RPBE on rescaled r2SCAN geometries gives a freestanding 0.78-nm-thick (001)-oriented thin film of MoSi2 [I4/mmm] (6 atomic layers, both faces Si-terminated and cut 1.29 Å above the next Mo layer, with 9.7 O atoms/nm² adsorbed in an ordered layer on the top face) (remark: this method missed its lab check on elements' work functions; partly reconstructed from the ideal cut) a work function Φ averaged over both faces of 4.71 eV. r2SCAN+rVV10 predicts that pseudomorphic Pt on Rh(111) (2 monolayers) (remark: the slab's magnetism may be an artefact) has a work function Φ of 5.88 eV, a d_min between first-ML atoms and substrate Rh of 2.74 Å, an average Bader charge of the first-layer atoms of -0.04 e, an unsigned Hirshfeld spin moment per atom in the outermost layer of 0.00 Bohr magnetons and an Ed − EF of the surface layer of -2.51 eV. rev-vdW-DF2 gives SiH* on Ir(211) (1.09 nm² cell) a work function of the adsorbate-covered surface at 0.9 per nm² of 5.45 eV, a layer-averaged Bader charge of the adsorbates at a surface density of 0.9 nm⁻² of 0.89 e, a work function of the adsorbate-covered surface at 3.7 per nm² of 5.18 eV, a layer-averaged Bader charge of the adsorbates at a surface density of 3.7 nm⁻² of 0.90 e, a work function of the adsorbate-covered surface at 5.5 per nm² of 4.84 eV and a layer-averaged Bader charge of the adsorbates at a surface density of 5.5 nm⁻² of 0.95 e. rev-vdW-DF2 gives an adsorbate layer of NH on NiSi2(111) with Si termination (1.15 nm² cell) (remark: the surface itself rearranges; at best metastable in rev-vdW-DF2; lies above a mixture of thinner and denser layers in rev-vdW-DF2) a work function of the adsorbate-covered surface at 11.3 per nm² of 4.09 eV and a layer-averaged Bader charge of the adsorbates at a surface density of 11.3 nm⁻² of -1.35 e. RPBE on rescaled r2SCAN geometries predicts that a freestanding 2.9-nm-thick (100)-oriented thin film of CuAl2 [I4/mcm] (29 atomic layers, both faces Al-terminated and cut 1.09 Å above the next Al layer) (remark: this method missed its lab check on elements' work functions) has a work function of 4.39 eV. r2SCAN gives a freestanding 0.62-nm-thick (100)-oriented thin film of Ag [Fm-3m] (3 atomic layers) (remark: this method missed its lab check on elements' work functions) a work function of 4.27 eV. rev-vdW-DF2//r2SCAN+rVV10 gives bare Ru(10-10) (0.92 nm² cell) (remark: r2SCAN+rVV10's magnetism here may be an artefact) a work function Φ of 5.01 eV. rev-vdW-DF2 gives an adlayer of CO on Si-terminated CoSi2(111) (1.12 nm² cell) a work function of the adsorbate-covered surface at 12.6 per nm² of 5.56 eV and a layer-averaged Bader charge of the adsorbates at a surface density of 12.6 nm⁻² of -0.49 e. rev-vdW-DF2 predicts that an adlayer of atomic Si on Si-terminated C49-TiSi2(021) (axes a < c < b) (1.36 nm² cell) has a work function of the adsorbate-covered surface at 0.7 per nm² of 4.96 eV, a layer-averaged Bader charge of the adsorbates at a surface density of 0.7 nm⁻² of 0.03 e, a work function of the adsorbate-covered surface at 3.7 per nm² of 5.04 eV, a layer-averaged Bader charge of the adsorbates at a surface density of 3.7 nm⁻² of 0.01 e, a work function of the adsorbate-covered surface at 13.3 per nm² of 4.96 eV and a layer-averaged Bader charge of the adsorbates at a surface density of 13.3 nm⁻² of -0.07 e. rev-vdW-DF2 predicts that an adlayer of SiCl on Si-terminated TaSi2(10-12) (1.53 nm² cell) (remark: the surface itself rearranges) has a work function of the adsorbate-covered surface at 5.2 per nm² of 5.40 eV, a layer-averaged Bader charge of the adsorbates at a surface density of 5.2 nm⁻² of -0.22 e, a work function of the adsorbate-covered surface at 6.5 per nm² of 5.42 eV, a layer-averaged Bader charge of the adsorbates at a surface density of 6.5 nm⁻² of -0.18 e, a work function of the adsorbate-covered surface at 10.5 per nm² of 5.40 eV and a layer-averaged Bader charge of the adsorbates at a surface density of 10.5 nm⁻² of -0.12 e. r2SCAN gives a free-standing 0.61 nm thick (100) film of Al3Sc [Pm-3m] (3 atomic layers, both faces Al-terminated, with 6 N atoms/nm² adsorbed in an ordered layer on the top face) (remark: this method missed its lab check on elements' work functions) a work function Φ averaged over both faces of 4.35 eV. r2SCAN predicts that a suspended 2.66 nm diameter [110]-oriented nanowire of Al [Fm-3m] (99 atoms per repeat) (remark: this method missed its lab check on elements' work functions) has a work function of 4.16 eV. rev-vdW-DF2 predicts that CH3C on CsCl-type RuSi(110) with mixed Ru/Si termination (0.97 nm² cell) has a work function of the adsorbate-covered surface at 1.0 per nm² of 4.85 eV, a layer-averaged Bader charge of the adsorbates at a surface density of 1.0 nm⁻² of -0.95 e, a work function of the adsorbate-covered surface at 2.1 per nm² of 4.59 eV, a layer-averaged Bader charge of the adsorbates at a surface density of 2.1 nm⁻² of -0.96 e, a work function of the adsorbate-covered surface at 3.1 per nm² of 4.40 eV and a layer-averaged Bader charge of the adsorbates at a surface density of 3.1 nm⁻² of -0.99 e. r2SCAN+rVV10 predicts that a fully strained (unrelaxed in-plane) epitaxial Ni layer on Ir(110) (1 monolayer) has a work function Φ of 4.53 eV, a d_min between first-ML atoms and substrate Ir of 2.47 Å, an average Bader charge of the first-layer atoms of 0.27 e, an unsigned Hirshfeld spin moment per atom in the outermost layer of 0.97 Bohr magnetons and an Ed − EF of the surface layer of -1.70 eV. r2SCAN+rVV10 predicts that pseudomorphic Ir on Ag(100) (3 monolayers) has a work function Φ of 5.50 eV, a d_min between first-ML atoms and substrate Ag of 2.85 Å, an average Bader charge of the first-layer atoms of -0.15 e, an unsigned Hirshfeld spin moment per atom in the outermost layer of 0.00 Bohr magnetons and an Ed − EF of the surface layer of -1.77 eV. rev-vdW-DF2 gives the NH(ads) layer on TaN(10-11) (ε phase, N-term.) (1.12 nm² cell) (remark: the surface itself rearranges; a forced packing, past saturation) a work function of the adsorbate-covered surface at 16.1 per nm² of 3.95 eV, a layer-averaged Bader charge of the adsorbates at a surface density of 16.1 nm⁻² of -0.76 e, a work function of the adsorbate-covered surface at 17.0 per nm² of 4.15 eV and a layer-averaged Bader charge of the adsorbates at a surface density of 17.0 nm⁻² of -0.75 e. rev-vdW-DF2//r2SCAN+rVV10 predicts that Mo(110) + 4.8 S/nm² (adsorbed on the bare surface) (0.84 nm² cell) (remark: r2SCAN+rVV10 missed its lab check on level shifts) has a work function Φ of 5.18 eV and a ΔΦ relative to the unmodified surface of 0.40 eV. r2SCAN predicts that a freestanding 0.45-nm-thick (100)-oriented thin film of RhAl [Pm-3m] (3 atomic layers, both faces Al-terminated) (remark: this method missed its lab check on elements' work functions; the relaxation wasn't fully converged; magnetic here, unlike the bulk, perhaps spuriously) has a work function of 4.03 eV. rev-vdW-DF2 gives an adlayer of TiCp on Al-terminated Al3Ti(110) (1.4 nm² cell) a work function of the adsorbate-covered surface at 3.6 per nm² of 3.86 eV and a layer-averaged Bader charge of the adsorbates at a surface density of 3.6 nm⁻² of 0.38 e. RPBE on rescaled r2SCAN geometries predicts that a free-standing 1.72 nm thick (100) film of TaAs [I41md] (10 atomic layers) (remark: this method missed its lab check on elements' work functions) has a work function of 4.55 eV. r2SCAN gives a free-standing 0.99 nm thick (0001) film of WC [P-6m2] (7 atomic layers, both faces W-terminated) (remark: this method missed its lab check on elements' work functions) a work function of 5.08 eV. r2SCAN+rVV10 predicts that one Li atom on free-standing pristine graphene, at 4% biaxial tension (where it lands, in a periodic sheet of 72 atoms) has a φ on the metal-atom side of 3.36 eV. RPBE//r2SCAN+rVV10 gives Cu(110) + 1.4 N/nm² (adsorbed on the bare surface) (0.72 nm² cell) (remark: r2SCAN+rVV10 missed its lab check on level shifts) a work function Φ of 4.46 eV and a ΔΦ relative to the unmodified surface of 0.16 eV. RPBE on rescaled r2SCAN geometries predicts that a freestanding 1.9-nm-thick (110)-oriented thin film of RuAl [Pm-3m] (9 atomic layers, with 7.9 H atoms/nm² adsorbed in an ordered layer on the top face) (remark: this method missed its lab check on elements' work functions) has a work function Φ averaged over both faces of 4.69 eV. rev-vdW-DF2 predicts that an adlayer of SiH on Si-terminated TiSi(210) (axes b < c < a) (0.97 nm² cell) has a work function of the adsorbate-covered surface at 1.0 per nm² of 4.68 eV, a layer-averaged Bader charge of the adsorbates at a surface density of 1.0 nm⁻² of -0.37 e, a work function of the adsorbate-covered surface at 4.1 per nm² of 4.44 eV, a layer-averaged Bader charge of the adsorbates at a surface density of 4.1 nm⁻² of -0.20 e, a work function of the adsorbate-covered surface at 6.2 per nm² of 4.71 eV and a layer-averaged Bader charge of the adsorbates at a surface density of 6.2 nm⁻² of -0.22 e. RPBE on rescaled r2SCAN geometries gives a freestanding 3.06-nm-thick (110)-oriented thin film of Au [Fm-3m] (21 atomic layers) (remark: this method missed its lab check on elements' work functions) a work function of 4.80 eV. rev-vdW-DF2 gives layer of O adatoms on the (110) surface of NiAl with mixed Al-Ni termination (0.94 nm² cell) a work function of the adsorbate-covered surface at 1.1 per nm² of 4.96 eV, a layer-averaged Bader charge of the adsorbates at a surface density of 1.1 nm⁻² of -1.53 e, a work function of the adsorbate-covered surface at 4.3 per nm² of 5.17 eV, a layer-averaged Bader charge of the adsorbates at a surface density of 4.3 nm⁻² of -1.53 e, a work function of the adsorbate-covered surface at 8.5 per nm² of 5.76 eV and a layer-averaged Bader charge of the adsorbates at a surface density of 8.5 nm⁻² of -1.51 e. PBEsol on rescaled r2SCAN geometries gives a freestanding 1.02-nm-thick (001)-oriented thin film of TiAl [P4/mmm] (indices of the four-atom cell, 5 atomic layers, both faces Al-terminated) (remark: this method missed its lab check on elements' work functions) a work function of 4.21 eV. r2SCAN predicts that a freestanding 0.8-nm-thick (0001)-oriented thin film of MoP [P-6m2] (5 atomic layers, both faces Mo-terminated, with 5.5 F atoms/nm² adsorbed in an ordered layer on the top face) (remark: this method missed its lab check on elements' work functions) has a work function Φ averaged over both faces of 4.40 eV. r2SCAN+rVV10 gives an inhibitor layer of benzoic acid (bound by PhCOOH → C7H5O2* + ½ H2) on clean (110) surface of tungsten (1.48 nm² cell, 0.7 molecules per nm²) a work function Φ of 4.52 eV. r2SCAN+rVV10 predicts that a fully strained (unrelaxed in-plane) epitaxial Co layer on Rh(100) (3 monolayers) has a work function Φ of 4.15 eV, a d_min between first-ML atoms and substrate Rh of 2.56 Å, an average Bader charge of the first-layer atoms of 0.17 e, an unsigned Hirshfeld spin moment per atom in the outermost layer of 2.01 Bohr magnetons and an Ed − EF of the surface layer of -1.80 eV. r2SCAN+rVV10 gives one Rh atom on free-standing monolayer 1T-TiS2 with one S vacancy in the upper face (where it lands from above, in a periodic sheet of 47 atoms) a φ on the metal-atom side of 5.59 eV.